Calculations on Cl randomly substituted for C in cubic titanium(IV) carbide (space group Fm3̄m) (24% of C sites, equivalent to 12.0 per 100 total lattice sites) with r2SCAN on PBEsol geometries yield a density of states at the Fermi level of 0.37 states/(eV atom).
With ωB97X-D3(BJ), we obtain for the transition state of the gas-phase oxygen transfer MoO2F2 + CO → MoOF2 + CO2 (triplet channel) a Mo-O distance (breaking bond) of 1.95 Å, a Mo-O Mayer bond order (breaking bond) of 0.80, a C-O distance (forming bond) of 1.92 Å and a C-O Mayer bond order (forming bond) of 0.28.
Calculations on gaseous RhH(PF3)4 (name: hydridotetrakis(trifluorophosphine)rhodium) with ωB97X-D3(BJ) yield a Rh-H distance of 1.593 Å, a shortest Rh-P distance (center to ligand) of 2.204 Å, a longest Rh-P distance (center to ligand) of 2.215 Å, a smallest H-Rh-P angle of 82 degrees, a largest H-Rh-P angle of 180 degrees and a smallest P-Rh-P angle of 98 degrees.
With optB88-vdW//rev-vdW-DF2, we obtain for SiBr₃Cl on Si-terminated NbSi₂(101̄2) (remark: the same calculation in rev-vdW-DF2 missed its lab check) an adsorption energy (negative if bound) of -0.62 eV and a formation energy (against HCl(g), SiH4(g), HBr(g) and H2(g)) of -3.74 eV.
Calculations on the reaction SiH2Cl2(g) → SiHCl2* + H* (dissociative adsorption) at the two atoms of one dimer (bare Si and bare Si) on clean Si₀.₇₅Ge₀.₂₅(001) 2x1 (surface supercell of 2.41 nm²) with transition-state theory on RPBE//r2SCAN+rVV10 (remark: r2SCAN+rVV10 missed its lab check on barriers; one random arrangement of the alloy) yield a log10 of the rate of crossing the barrier in s⁻¹ (from the gas at 1 Torr, per free site, 400 °C) of -2.1, a log10 of the rate of crossing the barrier in s⁻¹ (from the gas at 1 Torr, per free site, 600 °C) of -1.3, a log10 of the rate of crossing the barrier in s⁻¹ (from the gas at 1 Torr, per free site, 800 °C) of -0.7 and a log10 of the rate of crossing the barrier in s⁻¹ (from the gas at 1 Torr, per free site, 1000 °C) of -0.3.
With r2SCAN-D4//ωB97X-D3(BJ), we obtain for the gas-phase dissociative ionization e⁻ + SiH(NHMe) → Si(NHMe)⁺ + H + 2 e⁻ (remark: not checked against measurements) a thermochemical threshold energy at 0 K of 9.89 eV.
Calculations on the reaction GaCl2* + F* + SiCl4(g) → GaCl3* + SiFCl3(g) at a top Ga atom (originally bonded to 5 F) on GaF3(01-12) at its fivefold site (2.01 nm² cell) with r2SCAN+rVV10 (remark: not checked against measurements; a state may be metastable) yield a reaction energy of the ligand's uptake of 0.20 eV.
With HSE06 on r2SCAN geometries, we obtain for a metal with a share of the trapped electrons at interstitial H (charge -1; with two electrons trapped on metals) in amorphous InGaZnO4 (cooled at 3 K/ps) (remark: such values missed their lab check, which had only other elements; a learned potential made the glass; some sites may ionize in a larger cell; some sites aren't minima in HSE06; most sites include a lasting rearrangement of the glass; most sites are probably less stable than at charge +1) a size of the quadrupole coupling C_Q of ¹¹⁵In (mean over the 6 sites where it's bonded to 5 O) of 245 MHz.